Computed values

formula & symmetry & system & functional & remark & result \\
\hline
4-atom antimony cluster on the (110) surface of molybdenum & - & lowest-energy geometry found, no chemical reaction with the support & RPBE & the same calculation in r2SCAN+rVV10 missed its lab check; a much lower form may have been missed & binding energy per atom against isolated adatoms (positive if bound) -0.23 eV; energy to detach one atom as an isolated adatom -0.45 eV; binding energy per atom against free atoms (positive if bound) 3.90 eV; energy to split into adsorbed clusters of 2 and 2 atoms -0.48 eV \\
amorphous SiO2 with a surface concentration of 1.4 free –OH sites/nm² & - & etch step (*O)3SiF + HF(g) + HF(g) → (*O)2SiF2 + *OH + HF(g) (HF breaking the Si-O back bond, with a second HF as the proton's relay), site: Si, initial bonds: F 1.58 Å, O 1.62 Å, O 1.64 Å, O 1.66 Å, bond broken: 1.66 Å, cell area: 1.45 nm² & r²SCAN+rVV10 & one patch of a glass that a learned potential made; one site of one small amorphous model; the surface is metastable, as it has a lower form & highest occupied level of the slab (after the step, with any gaseous product gone, relative to vacuum) -8.28 eV; lowest unoccupied level of the slab (after the step, with any gaseous product gone, relative to vacuum) -2.28 eV; change in the cell's outward dipole (after the step, with any gaseous product gone, from the surface before the step) -0.15 e Å \\
extra O atom at an interstitial site in an W(110)/a-Al2O3/W(110) sandwich & - & depth in electrode 3.5 Å (from interface 1), sheet density 8.8×10¹³ cm⁻² & HSE06 hybrid DFT & one site in one model; not checked against measurements & formation energy at the electrode's Fermi level (against O2 molecules) 0.71 eV \\
non-crystalline In-Zn oxide of metal composition In:Zn = 5:1 & - & Zn atom (bonded to 4 O; 2.50 Å from the defect) at interstitial H (charge +1; as a hydroxyl; nearest metals In at 2.4 Å, Zn at 2.5 Å, In at 2.6 Å, Zn at 2.9 Å and In at 3.2 Å) & r2SCAN meta-GGA & such values missed their lab check; a learned potential made the glass; the sign means little, as η is near 1 & quadrupole coupling C_Q of ⁶⁷Zn 17.4 MHz; field-gradient asymmetry η 0.95 \\
SiF + Cl channel of gas-phase SiFCl dissociation & - & - & ωB97M-V//ωB97X-D3(BJ) & not checked against measurements & bond dissociation energy at 0 K 4.74 eV \\
the reaction N2H4* → 2 NH2* on Ru(0001) precovered with 1.3 PhEt per nm² & - & 1.59 nm² cell, PhEt: ethylbenzene & r²SCAN+rVV10//rev-vdW-DF2 & the same calculation in rev-vdW-DF2 missed its lab check on clean surfaces' barriers; the clean surface's cell may differ in width & energy of the transition state less that on the clean surface, both relative to the gas 0.42 eV \\
TiN & Fm-3m & under a constant hydrostatic tension of 2 GPa, in tension along [111], other stresses relaxed, stress and strain counted from the hydrostatic state & r2SCAN meta-GGA & past the first instability in r2SCAN & volume change (at 45% tensile strain) 34.5 %; volume change (at 47.5% tensile strain) 35.8 % \\
polar orthorhombic (Pca21) Hf0.5Zr0.5O2 with Gd on 6.25% of the cation sites and F on 3.12% of the anion sites & - & zero stress, one Hf15Zr15Gd2O62F2 special quasirandom structure (SQS) & r²SCAN+rVV10 & not checked against measurements & Hill bulk modulus 213 GPa; Hill shear modulus 108 GPa \\
substitutional NH on the Te site in a freestanding 2H-MoTe2 monolayer & - & - & dielectric-dependent range-separated hybrid r²SCAN & the defect holds the carrier little better than the perfect sheet does; a charge is only barely stable; such values missed their lab check & transition level above valence band (0/-1) 1.76 eV; transition level below conduction band (0/-1) 0.14 eV; transition level relative to the vacuum level (0/-1) -3.63 eV \\
amorphous InGaZnO4 with a low mass density of 4.75 g cm⁻³ & - & O atom (bonded to 2 In and 1 Zn; 2.17 Å from the defect) at an O vacancy (charge +2; the missing O was bonded to 3 In and 1 Ga; nearest metals In at 2.0 Å, Ga at 2.2 Å, In at 2.4 Å, In at 2.8 Å and Zn at 3.5 Å) & LAK on r²SCAN geometries & such values missed their lab check; a learned potential made the glass & quadrupole coupling C_Q of ¹⁷O 4.22 MHz \\
MoAl12 & Im-3, #204 & cell and coordinates from the r²SCAN meta-GGA & LAK & - & ballistic conductance per area (across the (001) plane) 0.330 ×10¹⁵ S/m²; ballistic conductance per area (across the (110) plane) 0.345 ×10¹⁵ S/m²; ballistic conductance per area (across the (111) plane) 0.341 ×10¹⁵ S/m² \\
the gas-phase ion-pair formation e⁻ + Ti(iPr)Cl3 → TiCl3⁻ + iPr⁺ + e⁻ & - & - & B2GP-PLYP-D3(BJ)//ωB97X-D3(BJ) & not checked against measurements & thermochemical threshold energy at 0 K 7.52 eV \\
the reaction CNH* → NH* + C* on Al-terminated γ-TiAl(110) & - & - & RPBE//rev-vdW-DF2 & not checked against measurements & reaction energy (each species adsorbed separately) -0.82 eV \\
a-Ta2O5 with a surface OH coverage of 4.7 per nm² & - & reaction MoCl5 → MoCl4* + Cl* at a full inhibitor layer of acetic acid (bound by AcOH + OH* → C2H3O2* + H2O; 3.9 per nm²), 1.27 nm² supercell, gas pressure 10 Pa & transition-state theory on r²SCAN+rVV10 & not checked against measurements; a lower path may exist; from a constrained structure, not a true saddle; one patch of a glass that a learned potential made; the product can fall back, so it assumes a further step that takes 1 s; the reference layer relaxed to a lower form; the slab has a lower form; the top may be a constrained point on the way into the layer; with estimated vibrations & log10 of the net rate per site in s⁻¹, ignoring competing reactions (250 °C) -6.4; log10 of the net rate per site in s⁻¹, ignoring competing reactions (400 °C) -7.7; log10 of the net rate per site in s⁻¹, ignoring competing reactions (550 °C) -8.7 \\
interstitial H in amorphous In-Ga-Zn oxide (In:Ga:Zn = 3:1:2) & - & 168-atom sample no. 4, Fermi level at the conduction band minimum, against ½H2 & HSE06 (relaxed in HSE06) & a learned potential made the glass; not checked against measurements & formation energy at the most stable site (charge +1) -1.34 eV; formation energy at the most stable site (charge -1, counting only the hydride at -1) 0.85 eV \\
adsorbate-free Cu2O(111) & - & ordered monolayer of the amine C8H19N (R-NH2 → RNH2*, R = octyl), grafting density 4.84 molecules/nm², 3 per simulation cell & rev-vdW-DF2 & this kind of calculation missed its lab check; such tilts were far too large; a non-stoichiometric surface may be more stable; not every molecule is bonded to the surface; includes a rearrangement of the surface & mean tilt of the tails from the surface normal 31 degrees \\
the aqueous oxidation of the Ge-Te bond of GeH2(OH)-TeGeH3 (a cluster model of GeTe) by Br2 & - & 3 further explicit waters, etchant at 1 mol/L, multistep oxidation & ωB97M-V/SMD//B3LYP-D4 & this method missed its lab check; in ωB97M-V/SMD it lies below a neighboring minimum, so is no barrier from that side & Gibbs energy of the first transition state relative to the separated reactants (Te-Br forms, 25 °C) 28.0 kJ/mol \\
Ru interstitial in a-HfO2 & - & charge state -1, EF at midgap, averaged over the lowest-energy site of each cell & PBEsol on r²SCAN geometries & not checked against measurements; a learned potential made the glass; the glass settled further in some cells & solution energy (against bulk Ru) 4.39 eV; solution energy (against a free Ru atom) -3.38 eV \\
the gas-phase dissociative electron attachment e⁻ + SnMe(OH)3 → SnMe(OH)2 + OH⁻ & - & - & ωB97M-V//ωB97X-D3(BJ) & not checked against measurements & thermochemical threshold energy at 0 K 2.21 eV \\
amorphous HfO2 with 6.7 OH per nm² & - & reaction O-H* + HfCp2Me2 → O-Hf(C5H5)2Me* + CH4 (HfCp2Me2 = bis(cyclopentadienyl)dimethylhafnium), 1.19 nm² cell, gas at 10 Pa & transition-state theory on rev-vdW-DF2//r²SCAN+rVV10 & this method missed its lab check on sticking probabilities; one patch of a glass that a learned potential made & Arrhenius activation energy of the reaction from the adsorbed state (250 °C) 0.67 eV; log10 of the rate constant of the reaction from the adsorbed state in s⁻¹ (250 °C) 4.8; log10 of the reverse rate constant in s⁻¹ (250 °C) -10.7; log10 of the reaction probability per collision (250 °C) -4.3 \\
the reaction CH2CHC* → CHCHC* + H* on Ir(211) & - & - & r²SCAN+rVV10//rev-vdW-DF2 & not checked against measurements & reaction energy (each species adsorbed separately) -0.76 eV \\
amorphous In-Ga-Zn oxide (In:Ga:Zn = 2:3:1) & - & In atom (bonded to 5 O and 1 H; to 6 O without the defect; 1.89 Å from the defect) at an O vacancy holding one H (charge +1; as H on metal; the missing O was bonded to 2 In and 1 Ga; nearest metals Ga at 1.7 Å, In at 2.1 Å, In at 3.3 Å, In at 3.5 Å and Ga at 3.6 Å) & HSE06 on r²SCAN geometries & such values missed their lab check, which had only other elements; a learned potential made the glass & quadrupole coupling C_Q of ¹¹⁵In -201 MHz \\
gas-phase dissociative ionization e⁻ + c-C4H3F5 → C4H2F5⁺ (SMILES FC1[CH]C(F)(F)C1(F)F) (rearranged) + H + 2 e⁻ & - & parent molecule: 1,1,2,2,3-pentafluorocyclobutane & B2GP-PLYP-D3(BJ)//ωB97X-D3(BJ) & this method's mean absolute error is over its lab check's limit & thermochemical threshold energy at 0 K 12.34 eV \\
amorphous Si3N4 with 4.3×10¹⁴ cm⁻² NH2 and 4.3×10¹⁴ cm⁻² NH & - & reaction N-H* + HfCpCl3 → N-HfCl3* + CpH (HfCpCl3 = trichloro(cyclopentadienyl)hafnium), simulation cell cross-section 1.16 nm² & r²SCAN+rVV10 & its edge-sharing tetrahedra may be unusually reactive; one patch of a glass that a learned potential made; the slab has a lower form & length of the new Hf-N bond in the product 2.06 Å \\